Calculated properties

gaseous MoEtCl4, name: tetrachloro(ethyl)molybdenum | binary-encounter-Bethe (BEB) theory on G0W0 levels//ωB97X-D3(BJ) (remark: not checked against measurements) | total electron-impact ionization cross section at the peak 25.0 Å² | electron energy at the peak of the ionisation cross section 70 eV